Computed values

| Formula | Space group | Case | Functional | Remark | Result | experiment |
|---|---|---|---|---|---|---|
| potassium platinum gold oxide K5PtAuO2 | P4/mmm | point defect S_O, 12.5% S doping | HSE | - | calculated largest eigenvalue gap in the neighborhood of the Fermi level 0.761 eV; calculated HOMO-LUMO gap 0.761 eV | - |
| sodium silver thallium fluoride Na2AgTlF6 | R3 | point defect v_Tl⁰, periodic cell with 40 atoms | r²SCAN | doubtful | calculated largest eigenvalue gap in the neighborhood of the Fermi level 1.070 eV | - |
| Cs2Cu2SSe | Amm2 | - | GW (G₀W₀@r2SCAN) | - | calculated largest eigenvalue gap in the neighborhood of the Fermi level 2.585 eV; calculated HOMO-LUMO gap 2.585 eV | - |
| Y2C3N6 | P-1 | point defect Rh_Y, 1 in every 6 substituted | DD-PBE0 | - | calculated largest eigenvalue gap in the neighborhood of the Fermi level 2.414 eV; calculated HOMO-LUMO gap 2.414 eV | - |
| Sn4Ge4SeTe7 | P1 | neutral Se-on-Ge antisite (site 1 of 4), 32-atom cell | HSE | - | calculated largest eigenvalue gap in the neighborhood of the Fermi level 0.335 eV; calculated HOMO-LUMO gap 0.000 eV | - |
| zinc telluride ZnTe | P6422 | point defect Rh_Zn, 1 in every 12 substituted | evGW0@r2SCAN | - | calculated largest eigenvalue gap in the neighborhood of the Fermi level 0.576 eV; calculated HOMO-LUMO gap 0.576 eV | undoped ZnTe (F-43m): band gap = 2.26 eV (298 K) |
| radium sulfide RaS2 | C2/c | - | HSE | - | calculated largest eigenvalue gap in the neighborhood of the Fermi level 2.869 eV; calculated HOMO-LUMO gap 2.869 eV | - |
| In2Si2O7 | Fd-3m | - | TASK | - | calculated largest eigenvalue gap in the neighborhood of the Fermi level 3.606 eV; calculated HOMO-LUMO gap 3.606 eV | - |
| BaSrTa2O7 | Immm | N substituting for O (site 4 of 5), 1 in 28 | HSE | - | calculated largest eigenvalue gap in the neighborhood of the Fermi level 2.422 eV; calculated HOMO-LUMO gap 2.422 eV; total magnetization of the cell 1 Bohr magnetons; largest local magnetic moment (spin contribution) 0.670 Bohr magnetons | - |
| Ca2CrN3 | P-1 | - | HSE | - | calculated largest eigenvalue gap in the neighborhood of the Fermi level 2.049 eV; calculated HOMO-LUMO gap 2.049 eV | - |
| zinc indium selenide Zn3In2Se6 | P3m1 | - | PBE0 | - | calculated largest eigenvalue gap in the neighborhood of the Fermi level 1.037 eV; calculated HOMO-LUMO gap 1.037 eV | - |
| LuScS2Br2 | - | neutral Lu-on-Sc antisite in a sheet, 36-atom cell | GGA-PBEsol | - | calculated largest eigenvalue gap in the neighborhood of the Fermi level 2.201 eV; calculated HOMO-LUMO gap 2.201 eV | - |